compound; symmetry; case; method; remark; result
Sr2ZnAsBi; Cmc2_1; -; r2SCAN meta-GGA; -; "computed maximum gap around the Fermi energy 0.373 eV; computed gap between the highest occupied and lowest unoccupied levels 0.373 eV"
BaAg2TiF8; P2/m; vanadium incorporated on the Ti sublattice, 1 in 4; r²SCAN+D3(BJ)-ATM; -; "computed maximum gap around the Fermi energy 0.987 eV; computed gap between the highest occupied and lowest unoccupied levels 0.987 eV"
Al3BP3Sb; Amm2; Se incorporated on the Sb sublattice, 1 in 4; HSE06 hybrid DFT; -; "computed maximum gap around the Fermi energy 1.115 eV; computed gap between the highest occupied and lowest unoccupied levels 0.000 eV"
ordered Cd0.375Hg0.5Zn0.125S; Pm; -; r2SCAN meta-GGA; -; "computed maximum gap around the Fermi energy 0.658 eV; computed gap between the highest occupied and lowest unoccupied levels 0.658 eV"
CdMn2Br6; -; neutral Mn vacancy defect in a sheet, 36-atom cell; HSEsol; -; "computed maximum gap around the Fermi energy 2.996 eV; computed gap between the highest occupied and lowest unoccupied levels 0.110 eV; total magnetization of the cell 33 Bohr magnetons; maximum spin magnetic moment on a single atom 4.631 Bohr magnetons"
RbCl2; I4/mmm; S substituting for Cl (6-fold site), 1 in 20; HSE06 hybrid DFT; doubtful; computed maximum gap around the Fermi energy 1.288 eV
GdTaO4; P2/c; La substituting for Gd, 1 in 4; DD-RSH-CAM; -; "computed maximum gap around the Fermi energy 6.660 eV; computed gap between the highest occupied and lowest unoccupied levels 6.660 eV; total magnetization of the cell 21 Bohr magnetons; maximum spin magnetic moment on a single atom 6.921 Bohr magnetons"
ordered WSSe0.5Te0.5; P3m1; neutral S vacancy defect (site 1 of 4), 36-atom cell; PBEsol0; doubtful: the run may have ended in a false, metastable or unconverged electronic or spin state; "computed maximum gap around the Fermi energy 0.633 eV; computed gap between the highest occupied and lowest unoccupied levels 0.633 eV"
In2Ga3Al2P7; R3m; -; HSE06 hybrid DFT; -; "computed maximum gap around the Fermi energy 1.889 eV; computed gap between the highest occupied and lowest unoccupied levels 1.889 eV"
Cs2Sn2O3; R-3m; -; r²SCAN-L; -; "computed maximum gap around the Fermi energy 1.202 eV; computed gap between the highest occupied and lowest unoccupied levels 1.202 eV"
K2InBiCl6; R3; neutral K self-interstitial, 30-atom cell; MN15; -; "computed maximum gap around the Fermi energy 2.206 eV; computed gap between the highest occupied and lowest unoccupied levels 0.000 eV; total magnetization of the cell 1 Bohr magnetons; maximum spin magnetic moment on a single atom 0.468 Bohr magnetons"
CsHF; C2/m; K incorporated on the Cs sublattice, 1 in 8; HSE06 hybrid DFT; -; "computed maximum gap around the Fermi energy 7.041 eV; computed gap between the highest occupied and lowest unoccupied levels 7.041 eV"
TiAgF6; P-1; neutral Ag self-interstitial, 32-atom cell; HSE06 hybrid DFT; -; "computed maximum gap around the Fermi energy 2.654 eV; total magnetization of the cell 3 Bohr magnetons; maximum spin magnetic moment on a single atom 0.677 Bohr magnetons"
RbKCa2Sb2; P4mm; neutral Rb vacancy, 24-atom cell; SOGGA11; -; "computed maximum gap around the Fermi energy 1.724 eV; computed gap between the highest occupied and lowest unoccupied levels 0.000 eV"
MnSe2O5; C2/c; -; DFT (PBEsol); -; "computed maximum gap around the Fermi energy 1.042 eV; computed gap between the highest occupied and lowest unoccupied levels 1.042 eV"
ordered In0.25Ga0.5Al0.25P; P-42m; Ge incorporated on the Ga sublattice, 1 in 8; r2SCAN meta-GGA; -; "computed maximum gap around the Fermi energy 1.207 eV; computed gap between the highest occupied and lowest unoccupied levels 0.000 eV"